Crystal, System, Method, Remark, Result
"amorphous mixed oxide of indium, gallium and zinc in the atomic proportions 1:4:1", "O atom (neighbours Ga at 1.83 Å (which has 4 O), Ga at 1.90 Å (5 O), Zn at 2.20 Å (5 O)), defect-free, quenched sample 4, rearranged to a lower form, 1 eV broadening, energy scale calibrated to ZnO's measured peak", r2SCAN with a full core hole, such values missed their lab check; a learned potential made the glass, rising-edge energy at 0.25 Mb in the O K-edge absorption spectrum 532.22 eV; spectral centroid Ec of the oxygen K-edge absorption in the range 528 to 548 eV 538.47 eV; location of the 1st of 3 maxima in the O K-edge absorption cross-section 534.9 eV; position of the 2nd of 3 oxygen K-edge absorption peaks 539.8 eV; O K-edge absorption peak energy (3rd of 3 peaks) 541.5 eV
"4H-SiC(000-1) surface with every top C atom bearing one H, once 4.1 HCl/nm² have been adsorbed", "reaction HCl(g) → HCl(surface, split or whole), 0.98 nm² cell", rev-vdW-DF2//r2SCAN+rVV10, "r2SCAN+rVV10 missed its lab check on metals; a rebuilt layer, which a real surface needn't reach; on the hexagonally stacked one of this polytype's two terraces", mean differential reaction energy over the range from zero to this coverage -0.59 eV; mean energy of reaction for raising the coverage from 3.1 per nm² to this value -0.45 eV
N(Si)2 dangling-bond defect near the interfaces of Si3N4 with the polar faces of Al0.25Ga0.75N, "2.4 Å into the amorphous Si3N4 from interface 2, the N face, (000-1), of Al0.25Ga0.75N against Si3N4, total charge 0, reaction: N-H + H′2 → N-H′ + HH′", r2SCAN + transition-state theory with a kT/h prefactor, "one path at one site in one model; an end point may not be fully relaxed; more than one step, with one saddle converged; not checked against measurements", "lg(kf/s⁻¹), ZPE-corrected, at 125 °C -1.4; lg(kf/s⁻¹), ZPE-corrected, at 400 °C 4.6"
gaseous MoPhF5, name: pentafluoro(phenyl)molybdenum, G0W0@ωB97X-D3(BJ)//ωB97X-D3(BJ), not checked against measurements, "binding energy of occupied level 19 counted down from the HOMO, degenerate levels counted once 20.2 eV; binding energy of occupied level 20 counted down from the HOMO, degenerate levels counted once 24.2 eV; binding energy of occupied level 21 counted down from the HOMO, degenerate levels counted once 27.0 eV; binding energy of occupied level 22 counted down from the HOMO, degenerate levels counted once 35.9 eV; binding energy of occupied level 23 counted down from the HOMO, degenerate levels counted once 36.6 eV"
rutile titania, "Fe at the Ti position, charge -1, spin 5/2, about D2h symmetry, nucleus: Ti with 6 O at 1.90 to 2.05 Å, 3.51 Å from the atom with the most spin, mean of 4 alike", HSE06, hardly checked against measurements for such a metal, isotropic HFCC of titanium-47 -0.40 MHz; ⁴⁷Ti anisotropic hyperfine coupling b (A∥ = a + 2b) -0.14 MHz
"trimethylsilylated α-cristobalite SiO2(101) (2.4 OSiMe3/nm², 2.4 OH/nm²)", "C atom (in a molecule with no bond to the surface; bonded to 4 C) of intact adsorbed tBuCOOH, coverage 0.61 per nm²", r2SCAN ΔSCF on r2SCAN+rVV10 geometries, "its lab check passed, but had no case like this; one of several forms of this termination; at best metastable, as a reacted form is lower", binding energy Eb of the carbon 1s level with respect to the vacuum level of the surface without adsorbates (calibrated to one measured line) 290.54 eV
amorphous indium-zinc oxide (1:5 In:Zn), "O atom (neighbours Zn at 1.96 Å (which has 4 O), Zn at 1.98 Å (4 O), Zn at 2.06 Å (5 O), In at 2.23 Å (6 O)), defect-free, quenched sample 3, 1 eV broadening, energy scale calibrated to ZnO's measured peak", LAK with a full core hole on r2SCAN geometries, such values missed their lab check; a learned potential made the glass, rising-edge energy at 0.25 Mb in the O K-edge absorption spectrum 531.79 eV; spectral centroid Ec of the oxygen K-edge absorption in the range 528 to 548 eV 538.23 eV; location of the 1st of 2 maxima in the O K-edge absorption cross-section 534.4 eV; position of the 2nd of 2 oxygen K-edge absorption peaks 536.5 eV
amorphous gallium-zinc oxide (1:2 Ga:Zn), "O atom (of a hydroxyl; neighbours Zn at 1.94 Å (which has 4 O), Zn at 2.05 Å (4 O), Zn at 2.25 Å (3 O); H at 0.969 Å; 0.97 Å from the defect) at interstitial H (charge -1; as a hydroxyl; nearest metals Zn at 2.3 Å, Zn at 2.4 Å, Zn at 2.4 Å, Zn at 2.7 Å and Ga at 2.9 Å)", LAK on r2SCAN geometries, "such values missed their lab check; a learned potential made the glass; it may ionize in a larger cell; metals trap two of the electrons, and in HSE06 such forms are almost never as stable as charge +1; includes a lasting rearrangement of the glass", ¹⁷O quadrupolar coupling constant C_Q -6.21 MHz; asymmetry parameter of the nuclear quadrupole interaction 0.63
the aqueous oxidation of the Si-Si bond of SiH3-SiH3 (a cluster model of silicon) by H2O2 with HCl, "3 further explicit waters, etchant at 1 mol/L, its parts already together, multistep oxidation", r2SCAN-D4/SMD//B3LYP-D4, this method missed its lab check; the vibrations don't confirm a saddle, maximum Gibbs energy rise from the reactants or any minimum to a later transition state at 25 °C 130.6 kJ/mol; log10 of the pseudo-first-order Eyring rate constant per bond in s⁻¹ at 25 °C and 1 mol/L preassociated etchant -10.1
amorphous indium-zinc oxide (1:2 In:Zn), "Zn atom (bonded to 4 O; 3.30 Å from the defect) at an O vacancy holding two H (charge +2; as one H on metal and a hydroxyl; the missing O was bonded to 1 In and 3 Zn; nearest metals Zn at 1.9 Å, Zn at 2.0 Å, In at 2.2 Å, Zn at 2.2 Å and Zn at 2.8 Å)", r2SCAN, "not checked against measurements; a learned potential made the glass; without the cell's charged background, about 0.2 eV higher per unit of positive charge; with the core hole its sign may differ", Zn 1s XPS binding energy shift (initial-state approximation) referenced to the mean of all Zn sites in the defect-free film 0.17 eV; initial-state Zn 1s core-level shift (CLS) from the same atom's binding energy in the pristine structure 0.14 eV
gallium(III) phosphide, "Ti at the Ga position, net spin 0 μB at charge +1 and 1 μB at charge 0", HSE06, -, mass-weighted lattice relaxation ΔQ between the +1 and 0 charge states 1.18 amu^½ Å; maximum atomic displacement between charge states +1 and 0 0.05 Å
amorphous In-Ga-Zn oxide (In:Ga:Zn = 2:3:1), "O atom (bonded to 2 Ga and 1 Zn; 2.97 Å from the defect) at an O vacancy (charge +2; the missing O was bonded to 2 In, 1 Ga and 1 Zn; nearest metals In at 2.3 Å, In at 2.6 Å, Zn at 2.7 Å, Ga at 2.7 Å and In at 3.4 Å)", LAK on r2SCAN geometries, such values missed their lab check; a learned potential made the glass, ¹⁷O quadrupolar coupling constant C_Q 5.79 MHz
amorphous Si3N4 surface terminated with 4.3 NH2 and 4.3 NH per nm², "etch step (*N)2(*NH)SiF + HF(g) + HF(g) → (*N)(*NH)SiF2 + *NH + HF(g) (HF breaking the Si-N back bond (to *N), with a second HF as the proton's relay), at the Si that starts bonded to F at 1.61, N at 1.70, N at 1.78 and N at 1.82 Å, whose 1.78 Å bond breaks, 1.16 nm² cell", r2SCAN+rVV10, "one patch of a glass that a learned potential made; one site of one small amorphous model; the surface is metastable, as it has a lower form", ΔZPE (separated reactants → TS) 0.17 eV
amorphous InGaZnO4 with 6.9 OH/nm², "band of the bend of OH bonded to Ga (mixed with the bend of OH bonded to two Zn; the lower in wavenumber of 2 such; one mode per cell) at the reacting site before the step O-H* + O-AlCl2* → (O)2AlCl* + HCl (earlier: AlCl3 monomer binds at O-H and loses Cl as HCl), 1.2 nm² cell", PBEsol, "such values missed their lab check in r2SCAN+rVV10; one small patch, and a learned potential made the glass; other bonds also changed, which the equation doesn't show", harmonic vibrational frequency 813 1/cm
[Cu(C5H7O2)2(H2O)]/[Cu(C5H7O2)2]⁻ + H2O couple in water, "ligand, in any protonation state: acetylacetonate", PBE0-D3(BJ)/SMD//B3LYP-D4 with 12 explicit outer waters, the method's mean absolute error on like measurements is 0.19 V, standard potential E° vs. SHE -0.44 V
H diffusion along the Σ5 (310)[001] symmetric tilt grain boundary in fcc Al, -, r2SCAN, this method missed its lab check, energy of substitutional H relative to the lowest-energy H configuration there 0.44 eV; energy of H in the interstitial position above its ground-state configuration there 0.00 eV